Simulation summary

Formula  Space group  Case  Method  Result  measured
Yb₄As₂O  I4/mmm  -  HSE06  mean atomic volume 21.7 Å3/atom  -
L10 CoPt  P4/mmm  -1.5% biaxial strain in the (001) plane  HSE03  theoretical E_gap 0.00 eV  unstrained CoPt (phase not stated): band gap = 0 eV (metallic, no gap)